MgPtTeO₆ (P4₂nm) was studied in r2SCAN, where its gap slope with pressure equals 31.5 meV/GPa, its calculated gap slope with log volume equals -6.22 eV, its calculated least direct gap slope with log volume equals -6.22 eV and its hydrostatic bulk modulus equals 197 GPa.
Within r2SCAN, SrPtO3 (P63mc) is found to have a gap slope with pressure of -9.7 meV/GPa, a calculated gap slope with log volume of 0.62 eV, a calculated least direct gap slope with log volume of -0.75 eV and a hydrostatic bulk modulus of 64.5 GPa.
Sr₂TbRuO₆ (P2₁/c) was studied in r2SCAN (remark: 4f levels left out; 4f moments left out), where its gap slope with pressure equals -4.6 meV/GPa, its calculated gap slope with log volume equals 0.69 eV, its calculated least direct gap slope with log volume equals 0.61 eV, its log moment slope with log volume equals 0.11 and its hydrostatic bulk modulus equals 151 GPa.
Within r2SCAN+rVV10, Li2TlGaSe4 (I-4) is found to have a gap slope with pressure of 52.8 meV/GPa, a calculated gap slope with log volume of -1.93 eV, a calculated least direct gap slope with log volume of -1.93 eV and a hydrostatic bulk modulus of 36.6 GPa.
Sn₂IF₃ (C222₁) was studied in r2SCAN, where its gap slope with pressure equals -178 meV/GPa, its calculated gap slope with log volume equals 2.28 eV, its calculated least direct gap slope with log volume equals 2.00 eV and its hydrostatic bulk modulus equals 12.8 GPa.
Ba2In2O5 (C2/m) was studied in r2SCAN, where its gap slope with pressure equals 47.7 meV/GPa, its calculated gap slope with log volume equals -3.37 eV, its calculated least direct gap slope with log volume equals -2.52 eV and its hydrostatic bulk modulus equals 70.6 GPa.
Within r2SCAN, TbRhO₃ (Pnma) (remark: 4f levels left out) is found to have a gap slope with pressure of 4.8 meV/GPa, a calculated gap slope with log volume of -0.97 eV, a calculated least direct gap slope with log volume of -0.97 eV and a hydrostatic bulk modulus of 204 GPa.
Within r2SCAN, La₂(CN₂)₃ (C2/m) is found to have a gap slope with pressure of 8.6 meV/GPa, a calculated gap slope with log volume of -0.68 eV, a calculated least direct gap slope with log volume of -0.85 eV and a hydrostatic bulk modulus of 79.9 GPa.
Within r2SCAN+U, Dy2VO5 (P21/c) (remark: 4f levels left out; 4f moments left out) is found to have a gap slope with pressure of 12.6 meV/GPa, a calculated gap slope with log volume of -1.35 eV, a calculated least direct gap slope with log volume of -1.44 eV, a log moment slope with log volume of -0.04 and a hydrostatic bulk modulus of 107 GPa.
TlHfPS₅ (P1̄) was studied in r2SCAN+rVV10, where its gap slope with pressure equals -99.5 meV/GPa, its calculated gap slope with log volume equals 1.73 eV, its calculated least direct gap slope with log volume equals 2.05 eV and its hydrostatic bulk modulus equals 17.4 GPa.
Within r2SCAN, CaAgCu₂F₈ (I4̄) is found to have a gap slope with pressure of 25.7 meV/GPa, a calculated gap slope with log volume of -1.38 eV, a calculated least direct gap slope with log volume of -1.38 eV, a log moment slope with log volume of 0.11 and a hydrostatic bulk modulus of 53.5 GPa.
Within r2SCAN, Ba₃PdSn₂O₉ (P3̄m1) is found to have a gap slope with pressure of 26.0 meV/GPa, a calculated gap slope with log volume of -4.03 eV, a calculated least direct gap slope with log volume of -4.03 eV and a hydrostatic bulk modulus of 155 GPa.
Within r2SCAN+rVV10, C₁₂H₁₂ClNO₃ (P1̄) is found to have a gap slope with pressure of -92.9 meV/GPa, a calculated gap slope with log volume of 1.15 eV, a calculated least direct gap slope with log volume of 1.15 eV and a hydrostatic bulk modulus of 12.4 GPa.
Within r2SCAN, CaRu(PO₄)₂ (C2/m) is found to have a gap slope with pressure of -7.5 meV/GPa, a calculated gap slope with log volume of 0.55 eV, a calculated least direct gap slope with log volume of -0.30 eV, a log moment slope with log volume of 0.03 and a hydrostatic bulk modulus of 73.6 GPa.
Within r2SCAN, Na₃La₂(BO₃)₃ (Amm2) is found to have a gap slope with pressure of 39.4 meV/GPa, a calculated gap slope with log volume of -3.33 eV, a calculated least direct gap slope with log volume of -3.33 eV and a hydrostatic bulk modulus of 84.4 GPa.
Within r2SCAN+U, BaTi₁₁O₂₀ (P1̄) is found to have a gap slope with pressure of -27.2 meV/GPa, a calculated gap slope with log volume of 4.25 eV, a log moment slope with log volume of 0.29 and a hydrostatic bulk modulus of 156 GPa.
Within r2SCAN+rVV10, Si2C2H3Cl5 (P-1) is found to have a gap slope with pressure of 46.0 meV/GPa, a calculated gap slope with log volume of -0.46 eV, a calculated least direct gap slope with log volume of -0.70 eV and a hydrostatic bulk modulus of 10.0 GPa.
Experimentally, MgH2 (Pbca) has a bulk modulus of 49.8 GPa (AuSn2 type). Within r2SCAN, MgH2 (Pbca) is found to have a gap slope with pressure of 38.8 meV/GPa, a calculated gap slope with log volume of -2.09 eV, a calculated least direct gap slope with log volume of -2.09 eV and a hydrostatic bulk modulus of 53.9 GPa.
Within r2SCAN+rVV10, C16H6AuCuF10N2 (P1) is found to have a gap slope with pressure of -194 meV/GPa, a calculated gap slope with log volume of 2.64 eV, a calculated least direct gap slope with log volume of 2.64 eV and a hydrostatic bulk modulus of 13.6 GPa.
NiMn2SnO6 (P1) was studied in r2SCAN+U, where its gap slope with pressure equals -11.7 meV/GPa, its calculated gap slope with log volume equals 2.09 eV, its calculated least direct gap slope with log volume equals 2.15 eV, its log moment slope with log volume equals 0.26 and its hydrostatic bulk modulus equals 178 GPa.
Within r2SCAN, TaVO₅ (Pnma) is found to have a gap slope with pressure of 8.1 meV/GPa, a calculated gap slope with log volume of -1.01 eV, a calculated least direct gap slope with log volume of -0.47 eV and a hydrostatic bulk modulus of 124 GPa.
TiNb₃O₆ (R3̄) was studied in r2SCAN+U, where its gap slope with pressure equals 1.2 meV/GPa, its calculated gap slope with log volume equals -0.19 eV, its calculated least direct gap slope with log volume equals -0.81 eV and its hydrostatic bulk modulus equals 164 GPa.
C₁₆H₁₄OS (Pc) was studied in r2SCAN+rVV10, where its gap slope with pressure equals -97.3 meV/GPa, its calculated gap slope with log volume equals 1.11 eV, its calculated least direct gap slope with log volume equals 0.74 eV and its hydrostatic bulk modulus equals 11.4 GPa.
La₂YIn₃Te₆ (C2/m) was studied in r2SCAN+rVV10, where its gap slope with pressure equals -210 meV/GPa, its calculated gap slope with log volume equals 6.57 eV, its calculated least direct gap slope with log volume equals 3.71 eV and its hydrostatic bulk modulus equals 31.3 GPa.